formula	system	method	remark	result
Co_3 on one layer of hexagonal BN (h-BN)	most stable 3D or vertical isomer	r2SCAN+rVV10	-	shortest Co-Co bond length in the cluster 2.25 Å; minimum distance to surface B atoms 2.27 Å; sum of the Bader charges of the cluster atoms 0.12 e; Hirshfeld-partitioned net spin moment on the supported cluster 6.9 Bohr magnetons; adhesion energy relative to the free cluster frozen in its supported geometry (positive = bound) 1.16 eV
Co_2 on single-layer WSe₂	most stable 3D or vertical isomer	r2SCAN+rVV10	-	shortest Co-Co bond length in the cluster 2.18 Å; minimum distance to surface Se atoms 2.31 Å; sum of the Bader charges of the cluster atoms 0.24 e; Hirshfeld-partitioned net spin moment on the supported cluster 4.0 Bohr magnetons; adhesion energy relative to the free cluster frozen in its supported geometry (positive = bound) 1.93 eV
Ag(111)-supported Co5 cluster	minimum-energy surface-parallel geometry	r2SCAN+rVV10	-	shortest Co-Co bond length in the cluster 2.34 Å; minimum distance to surface Ag atoms 2.58 Å; sum of the Bader charges of the cluster atoms 0.60 e; Hirshfeld-partitioned net spin moment on the supported cluster 10.5 Bohr magnetons; adhesion energy relative to the free cluster frozen in its supported geometry (positive = bound) 6.76 eV
a 4-atom Co cluster on bare Si(100), with buckled dimers (p(2×2))	lowest heaped or upright form	r2SCAN+rVV10	may include a change of the surface itself; an atom lies within the surface	shortest Co-Co bond length in the cluster 2.34 Å; minimum distance to surface Si atoms 2.23 Å; Hirshfeld-partitioned net spin moment on the supported cluster 6.7 Bohr magnetons; adhesion energy relative to the free cluster frozen in its supported geometry (positive = bound) 9.27 eV
a 4-atom Co cluster on TiN(111), with a full layer of O in the places of the next N	lowest heaped or upright form	r2SCAN+rVV10	an idealized termination	shortest Co-Co bond length in the cluster 2.30 Å; minimum distance to surface O atoms 2.03 Å; sum of the Bader charges of the cluster atoms 2.08 e; Hirshfeld-partitioned net spin moment on the supported cluster 8.6 Bohr magnetons; adhesion energy relative to the free cluster frozen in its supported geometry (positive = bound) 5.10 eV
Co_6 on clean TaC(100)	most stable 3D or vertical isomer	r2SCAN+rVV10	-	shortest Co-Co bond length in the cluster 2.29 Å; minimum distance to surface C atoms 1.87 Å; sum of the Bader charges of the cluster atoms 0.01 e; Hirshfeld-partitioned net spin moment on the supported cluster 11.3 Bohr magnetons; adhesion energy relative to the free cluster frozen in its supported geometry (positive = bound) 12.23 eV
Co_2 adsorbed on 4H-SiC(0001) precovered with 1 ML of H (one atop each topmost Si)	best structure found, including reacted configurations	r2SCAN+rVV10	it reacts with the surface, and a lower structure may well be missing	shortest Co-Co bond length in the cluster 2.36 Å; minimum distance to surface H atoms 1.65 Å; sum of the Bader charges of the cluster atoms 0.30 e; Hirshfeld-partitioned net spin moment on the supported cluster 2.2 Bohr magnetons; adhesion energy relative to the free cluster frozen in its supported geometry (positive = bound) 3.56 eV
Pt(111)-supported Co4 cluster	minimum-energy surface-parallel geometry	r2SCAN+rVV10	-	shortest Co-Co bond length in the cluster 2.38 Å; minimum distance to surface Pt atoms 2.46 Å; sum of the Bader charges of the cluster atoms 1.63 e; Hirshfeld-partitioned net spin moment on the supported cluster 9.1 Bohr magnetons; adhesion energy relative to the free cluster frozen in its supported geometry (positive = bound) 10.58 eV
a 2-atom Co cluster on Ti(0001)	lowest flat-lying form	DFT-PBEsol	includes a change of the slab's own moment; the program warned about an electronic state; the slab's magnetism may be an artefact; its magnetic state differs between methods	shortest Co-Co bond length in the cluster 2.57 Å; minimum distance to surface Ti atoms 2.17 Å; Hirshfeld-partitioned net spin moment on the supported cluster 0.0 Bohr magnetons; adhesion energy relative to the free cluster frozen in its supported geometry (positive = bound) 9.58 eV
Co_6 adsorbed on the (2×2) O(hcp)/Ru(0001) surface at 0.25 ML O coverage	most stable 3D or vertical isomer	r2SCAN+rVV10	the slab's magnetism may be an artefact	shortest Co-Co bond length in the cluster 2.20 Å; minimum distance to surface O atoms 1.94 Å; sum of the Bader charges of the cluster atoms 1.39 e; Hirshfeld-partitioned net spin moment on the supported cluster 12.2 Bohr magnetons; adhesion energy relative to the free cluster frozen in its supported geometry (positive = bound) 11.06 eV
a 3-atom Co cluster on monolayer MoSe2	lowest heaped or upright form	r2SCAN+rVV10	-	shortest Co-Co bond length in the cluster 2.20 Å; minimum distance to surface Se atoms 2.25 Å; sum of the Bader charges of the cluster atoms 0.54 e; Hirshfeld-partitioned net spin moment on the supported cluster 5.3 Bohr magnetons; adhesion energy relative to the free cluster frozen in its supported geometry (positive = bound) 2.92 eV
Co_2/Gr	minimum-energy surface-parallel geometry	r2SCAN+rVV10	-	shortest Co-Co bond length in the cluster 2.31 Å; minimum distance to surface C atoms 2.08 Å; sum of the Bader charges of the cluster atoms 0.66 e; Hirshfeld-partitioned net spin moment on the supported cluster 4.4 Bohr magnetons; adhesion energy relative to the free cluster frozen in its supported geometry (positive = bound) 0.98 eV
Co_2 supported on α-cristobalite SiO₂(101) with Si-CH₃ groups at a coverage of 4.9 nm⁻²	most stable 3D or vertical isomer	r2SCAN+rVV10	-	shortest Co-Co bond length in the cluster 2.17 Å; minimum distance to surface O atoms 2.04 Å; sum of the Bader charges of the cluster atoms 0.05 e; Hirshfeld-partitioned net spin moment on the supported cluster 4.0 Bohr magnetons; adhesion energy relative to the free cluster frozen in its supported geometry (positive = bound) 0.94 eV
supported cluster of 4 cobalt atoms on bare β-Si₃N₄(0001)	most stable 3D or vertical isomer	r2SCAN+rVV10	an atom lies within the surface; the surface is metastable, as it has a lower form	shortest Co-Co bond length in the cluster 2.34 Å; minimum distance to surface N atoms 1.90 Å; sum of the Bader charges of the cluster atoms 1.89 e; Hirshfeld-partitioned net spin moment on the supported cluster 9.1 Bohr magnetons; adhesion energy relative to the free cluster frozen in its supported geometry (positive = bound) 11.12 eV